Na2O (111) (Fm-3m) on ZnO (0001)A (P63mc) by r2SCAN+rVV10 with HSE06 band edges → valence offset (film less substrate) -0.00904 eV, conduction offset (film less substrate) 1.06 eV
MgO (100) (Fm-3m) on AgInTe2 (001) (I-42d) by r2SCAN+rVV10 with HSE06 band edges → valence offset (film less substrate) -0.781 eV, conduction offset (film less substrate) 5.12 eV